Within r²SCAN shifted to the HSE06 gap, LaRb₃O₃ (space group Imma) is found to have a calculated blueshift of the absorption onset from the bandgap of 0.91 eV, a photon energy hν at the 10 per micron onset of direct absorption of 4.28 eV, an absorption coefficient at 589 nm from direct transitions of 0.00 per μm and an ideal solar cell efficiency for a 0.5 μm thick absorber with direct absorption only of 3.6 %. AlMg₃Sb₃ (space group Pnma) was studied in r²SCAN shifted to the HSE06 gap with spin–orbit coupling, where its calculated blueshift of the absorption onset from the bandgap equals 0.98 eV, its photon energy hν at the 10 per micron onset of direct absorption equals 1.56 eV, its absorption coefficient at 589 nm from direct transitions equals 28 per μm and its ideal solar cell efficiency for a 0.5 μm thick absorber with direct absorption only equals 0.7 %. Within r²SCAN+U shifted to the HSE06 gap, Fe₃Li₄TeO₁₂ (space group P2) is found to have a calculated blueshift of the absorption onset from the bandgap of 0.03 eV, a photon energy hν at the 10 per micron onset of direct absorption of 1.75 eV, an absorption coefficient at 589 nm from direct transitions of 4.8 per μm and an ideal solar cell efficiency for a 0.5 μm thick absorber with direct absorption only of 29.2 %. Within r²SCAN shifted to the HSE06 gap with spin–orbit coupling, Bi₂GeSe₄ (space group R3̄m) is found to have a calculated blueshift of the absorption onset from the bandgap of 0.16 eV, a photon energy hν at the 10 per micron onset of direct absorption of 1.14 eV, an absorption coefficient at 589 nm from direct transitions of 63 per μm and an ideal solar cell efficiency for a 0.5 μm thick absorber with direct absorption only of 7.9 %.